Simulation summary

## Li4SrBi2 (R-3m)
r²SCAN+rVV10 results
electron effective mass m*: 0.34 mₑ

## Cu3ScAl2SiSe8 (No. 81)
PBEsol results
electron effective mass m*: 0.24 mₑ